HSE06 ΔSCF on r²SCAN+rVV10 geometries run on dehydrated amorphous SiO2 with strained, exposed Si sites and 1.4 free OH/nm², Si atom (in H5Si2; bonded to 3 H and Si) of reacted Si2H6 (split into H5Si2 (on O) and H (on Si)), surface coverage 0.69 nm⁻² (remark: its lab check passed, but had no case like this; one small patch, and a learned potential made the glass; the surface is metastable, as it has a lower form; other products may be lower) finished: Si 2p3/2 core-electron binding energy (CEBE) from the adsorbate-free substrate's vacuum level on a scale anchored to one measured line = 105.85 eV, XPS chemical shift of Si 2p3/2 from the substrate component = -3.00 eV
DFT (r2SCAN) run on wurtzite zinc(II) oxide, indium dopant on a zinc site, in the q = +1 charge state (remark: such values missed their lab check) finished: mean initial-state O 1s binding energy shift of 4 atoms at 2.1 Å from the defect centre, relative to the pristine crystal = 0.87 eV, initial-state O 1s BE shift vs. pristine bulk (one atom, 3.1 Å from defect center) = 0.56 eV
RPBE run on Σ3 (441)/(225)[1-10] ATGB in CsCl-type RhAl (remark: not checked against measurements) finished: W_sep = 2.46 J/m²
PBEsol + Landauer transport run on Cu substituting for Ni at the (110) twin boundary in MnP-type NiSi, 2.94 solute atoms per nm² (remark: the same calculation in r2SCAN missed its lab check on pure metals' clean boundaries; may not be converged) finished: solute-induced increase in specific grain boundary resistance = -0.12 fΩ m², specific resistance = 1.02 fΩ m², mean electron reflection probability = 38.7 %, ballistic Landauer conductance per unit area = 0.3778 ×10¹⁵ S/m²
DFT (r2SCAN) run on α-Al2O3 (R-3c), N on O's site next to N on O's site, charge 0, C1 symmetry finished: bond length r(N–N) in the defect center = 1.713 Å, net spin magnetic moment = 0 μB
transition-state theory on rev-vdW-DF2//r²SCAN+rVV10 run on Cu2O(100) with 5.6 bridging OH/nm² (model of native copper oxide), reaction Ru(tmm)(CO)3 → Ru(tmm)(CO)2* + CO (Ru(tmm)(CO)3 = tricarbonyl(trimethylenemethane)ruthenium) at a full inhibitor layer of 3-hexyne (bound by hexyne + H* → C6H11*; 2.8 per nm²), lateral cell area 1.43 nm², under 10 Pa of gas (remark: not checked against measurements; a higher saddle may lie on the way; an unconfirmed saddle; the separated products may be too high; with estimated vibrations) finished: log10 of the site-normalised net rate (s⁻¹) at 150 °C, parallel reactions not considered = -30.8, log10 of the site-normalised net rate (s⁻¹) at 250 °C, parallel reactions not considered = -25.1, log10 of the site-normalised net rate (s⁻¹) at 350 °C, parallel reactions not considered = -21.3
CCSD(T)//ωB97X-D3(BJ) run on gaseous SiH2Ph, name: dihydrido(phenyl)silicon (remark: not checked against measurements) finished: ionisation energy (vertical) = 7.50 eV, adiabatic ionization energy (AIE) = 6.80 eV, vertical electron affinity (VEA) = 1.04 eV, adiabatic electron affinity = 1.51 eV, VDE (anion) = 1.95 eV
hybrid DFT (HSE06) run on tausonite (strontium titanium oxide), chlorine dopant on an oxygen site finished: nearest-neighbor Cl-Ti distance (charge state +1) = 2.32 Å, off-centre displacement of the Cl atom at charge +1 = 0.29 Å
HSE06-D3(BJ)//r²SCAN+rVV10 run on m-ZrO2(-111) hydroxylated with 4.5 bridging OH nm⁻², full inhibitor layer of pyridine (bound by pyridine → pyridine*), supercell area 1.33 nm², surface density 3.8 molecules per nm² (remark: r2SCAN+rVV10 missed its lab check on layers' densities and losses; this layer may not form) finished: mean per-molecule reaction energy (ΔE) = -1.28 eV, reaction energy of re-inserting the least stable molecule into the layer = -1.07 eV
PBE0-D3(BJ)//ωB97X-D3(BJ) run on electron-induced loss of a singly charged oxygen cation from gas-phase SnOI2 leaving neutral SnI2 and 2 free electrons (remark: not checked against measurements) finished: thermodynamic threshold (T = 0 K) = 16.25 eV
PBEsol + Boltzmann transport with a constant mean free path run on Sn3AlZr5 (P6_3/mcm), r2SCAN lattice parameters and atomic positions (remark: the same calculation in r2SCAN missed its lab check; so anisotropic that a polycrystal's value can lie far from the mean) finished: initial slope dρ_H/dB of the ordinary Hall resistivity for B ∥ a at 295 K (negative if electron-like) = -0.739 ×10⁻¹⁰ m³/C, low-field ordinary Hall coeff. (295 K, B ∥ c, n-type negative) = 10.5 ×10⁻¹⁰ m³/C, ordinary Hall coefficient R0 in the weak-field limit at 295 K, averaged over directions (negative for electron-like carriers) = 3.02 ×10⁻¹⁰ m³/C
DFT (r2SCAN) run on amorphous In-Ga-Zn-O (In:Ga:Zn = 1:2:1), O atom (neighbours Ga at 1.86 Å (which has 4 O), Zn at 1.89 Å (5 O), Ga at 1.92 Å (3 O), Zn at 2.41 Å (5 O); 2.72 Å from the defect) at an O vacancy (charge +1; the missing O was bonded to 2 Ga and 1 Zn; nearest metals Ga at 1.6 Å, Zn at 2.6 Å, Ga at 2.7 Å, Ga at 2.9 Å and Ga at 3.1 Å) (remark: not checked against measurements; a learned potential made the glass; this form is never the stable one in HSE06) finished: ¹⁷O a_iso = -74.9 MHz, oxygen-17 principal hyperfine parameter A of smallest magnitude = -63.9 MHz, intermediate-magnitude principal component of the oxygen-17 hyperfine interaction = -64.1 MHz, ¹⁷O HFC tensor principal value of greatest magnitude = -96.6 MHz